[r2SCAN] TiP-type HfP in P63/mmc: width of hyperbolic range = 0.00 eV, mean interband ε2 from 800 to 2500 nm = 34